Computed values

[harmonic transition-state theory on optB88-vdW//rev-vdW-DF2] dissociation of adsorbed CNH2 into CNH* and H* on Si-terminated C54 TiSi2(111) (remark: the same calculation in rev-vdW-DF2 missed its lab check on barriers; the surface itself rearranges): log₁₀(k_−1/s⁻¹), reverse step, per site with θ = 1 for each reacting adsorbate, T = 300 °C = 4.9
[harmonic transition-state theory on optB88-vdW//rev-vdW-DF2] decomposition of chemisorbed or physisorbed CH3CCH to surface-bound CH3CC and H on Al/Ni-terminated NiAl(110) (remark: the same calculation in rev-vdW-DF2 missed its lab check on barriers): log10 of the forward rate constant in s⁻¹ at 200 °C = 0.1, log10 of the forward rate constant in s⁻¹ at 300 °C = 2.5, log10 of the forward rate constant in s⁻¹ at 400 °C = 4.3, log₁₀(k_−1/s⁻¹), reverse step, per site with θ = 1 for each reacting adsorbate, T = 300 °C = 4.9, log10 of the reactive sticking coefficient at 300 °C = 0.0
[r²SCAN] wurtzite GaN with B on 20.8% of the cation sites, stress-free, one quasi-random Ga38B10N48 cell (remark: the same calculation in r2SCAN+rVV10 missed its lab check): ε∞ perpendicular to c = 5.32, high-frequency relative permittivity ε∞ along c = 5.56
[HSE06 ΔSCF on r²SCAN+rVV10 geometries] hydroxylated alpha-phase Al2O3 (0001) with 15.3 × 10¹⁴ bridging OH groups per cm², C atom (in C9H17N2Zr; bonded to H, 2 C and Zr; one of 5 alike) of the adsorbed product of the step O-H* + ZrCp(NMe2)3 → O-Zr(C5H5)(NMe2)2* + HNMe2, at a coverage of 0.73/nm² (remark: not checked against measurements; the product may have lower forms): core-level C 1s binding-energy shift (relative to C bonded to H, 2 C and Zr in gaseous ZrCp(NMe2)3) = -1.60 eV
[r²SCAN on r²SCAN+rVV10 geometries] amorphous SiOCN with 11 at.% H (Si40O40N18C10H14 model), reaction Si-C + HF → Si-F + H-C of one molecule with one Si-C bond, mean value for 3 representative bonds (remark: barely checked against measurements; the glass is a bond-switching model; probably about 0.2 eV too low, to judge by coupled cluster on molecules): TS energy (relative to the isolated molecule and bare glass) = 1.61 eV, reaction barrier measured from the molecule's most stable state beside the bond = 1.49 eV
[HSE] GaN (wurtzite), Y content 50% of cation sites, fully relaxed, single Ga24Y24N48 SQS, single domain (remark: not checked against measurements): second-order elastic constant C11 = 187 GPa, second-order elastic constant C12 = 116 GPa, second-order elastic constant C13 = 113 GPa, second-order elastic constant C33 = 161 GPa, second-order elastic constant C44 = 69 GPa
[one-shot HSE06 on r²SCAN+rVV10 orbitals and geometries] unsupported (112) nanosheet comprising 8 cationic layers of t-Hf0.5Zr0.5O2 (P42/nmc), indices based on a 3.6 × 3.6 × 5.2 Å unit cell, layered Hf/Zr ordering, 3 adsorbed HF per face, 37 Å² surface cell (remark: not checked against measurements; it may have no barrier to the lower form; sensitive to the arrangement of H; only metastable; the k-mesh can miss a band edge): ionisation potential averaged over the two faces = 8.52 eV, mean electron affinity of the two faces = 2.39 eV, calculated band gap (counting any surface states) = 6.1 eV
[PBEsol ΔSCF on r²SCAN geometries] α-quartz SiO2 (P3221, no. 154), substitutional S impurity at the O site (S_O), charge 0, atom: O with 2 Si at 1.61 to 1.63 Å, 3.1 Å from the defect (remark: such values missed their lab check): binding-energy shift of the O 1s photoemission peak from its position in the defect-free material = 0.04 eV